First-principles data

We ran r2SCAN+rVV10 on initially clean Pt(111) after adsorption of 5.0 Br atoms per nm² (surface unit cell of 0.80 nm²) (remark: from a provisional projection; r2SCAN+rVV10's magnetism here may be an artefact) and found that its mean Br-Pt ICOHP for added bromine bonded to 2 Pt is -1.91 eV and its average covalent bond order ICOBI between Br and Pt for newly added Br bonded to 2 Pt is 0.32.